A15 Nb₃Ga, neutral Nb vacancy, supercell of 32 atoms by DFT-r2SCAN → mean radial shift ⟨Δr⟩ of the defect's first neighbours (negative if inward) 0.004 angstrom, largest host-atom relaxation distance 0.228 angstrom
In3AlN4 (Pm), neutral In-on-Al antisite, 32-atom cell by DFT-r2SCAN → mean radial shift ⟨Δr⟩ of the defect's first neighbours (negative if inward) 0.221 angstrom, largest host-atom relaxation distance 0.235 angstrom
trigonal ScAl₂N₃ (P3̄m1), neutral Al-on-Sc antisite defect, supercell of 36 atoms by DFT-PBE → mean radial shift ⟨Δr⟩ of the defect's first neighbours (negative if inward) -0.063 angstrom, largest host-atom relaxation distance 0.148 angstrom
rhombohedral TiNbCN (R3m), neutral C vacancy, supercell of 28 atoms by DFT-PBEsol → mean radial shift ⟨Δr⟩ of the defect's first neighbours (negative if inward) 0.121 angstrom, largest host-atom relaxation distance 0.154 angstrom
cubic Li₃Ag (Fm3̄m), neutral Li vacancy (next to 8 Li), supercell of 32 atoms by DFT (LDA) → mean radial shift ⟨Δr⟩ of the defect's first neighbours (negative if inward) -0.194 angstrom, largest host-atom relaxation distance 0.194 angstrom
rhombohedral NbSi₃C₄ (R3m), neutral Nb-on-Si antisite defect (site 1 of 3), supercell of 32 atoms by DFT-r2SCAN → mean radial shift ⟨Δr⟩ of the defect's first neighbours (negative if inward) 0.130 angstrom, largest host-atom relaxation distance 0.191 angstrom
monoclinic Sc₂TiSiO₇ (Cm), neutral Sc vacancy, supercell of 33 atoms by DFT-PBEsol → mean radial shift ⟨Δr⟩ of the defect's first neighbours (negative if inward) 0.245 angstrom, largest host-atom relaxation distance 0.533 angstrom
2H-CuAlO2 (P63/mmc), neutral O vacancy, 32-atom cell by DFT-PBEsol → mean radial shift ⟨Δr⟩ of the defect's first neighbours (negative if inward) -0.100 angstrom, largest host-atom relaxation distance 0.360 angstrom